Simulation summary

- NiCoRu (#11): DFT (PBE) magnetic moment per atom 0.48 μ_B/atom